Within PBEsol, Pd on Si's site in 4H-SiC (P63mc) (4H polytype, hexagonal (h) Si site, charge +2) (remark: from a small supercell, whose images affect the defect strongly) is found to have a palladium–carbon distance for the 4 closest carbon neighbors of 2.01 Å and a Pd–C bond-stretching stiffness for each of the 4 C atoms closest to Pd of 8.0 eV/Å².